Calculated properties

With r²SCAN, we obtain for Ru₇IrO₁₆ (ruthenium iridium oxide) (Immm, no. 71) a percent change of axes for 1 percent of volume (a) of 0.40, a percent change of axes for 1 percent of volume (b) of 0.41 and a percent change of axes for 1 percent of volume (c) of 0.19.
With r²SCAN, we obtain for Na₅AlP₂O₈F₂ (P-3, no. 147) (absolute temperature 300 K) a lattice thermal conductivity of 1.3 W/(m K), an isotopically pure lattice thermal conductivity of 1.3 W/(m K), a lattice thermal conductivity in 100 nm grains of 1.3 W/(m K), a lattice thermal diffusivity of 0.50 mm²/s, an isochoric heat capacity of 2.63 MJ/(m³ K) and a heat capacity weighted anharmonic linewidth percent of frequency of 4.8.
Calculations on scheelite-type MoCaO₄ with r²SCAN yield a band gap's slope at 300 K of -0.86 meV/K, a band gap's zero point shift of -630 meV, a band gap's shift at 300 K of -764 meV, a band gap's change from 0 to 300 K of -134 meV and a mean electronic permittivity of 3.70.
Calculations on Ti₂ZnGa₃ intermetallic (Cmmm, no. 65) with r²SCAN yield a plasma energy (a) of 5.2 eV, a plasma energy (b) of 4.3 eV and a plasma energy (c) of 3.8 eV.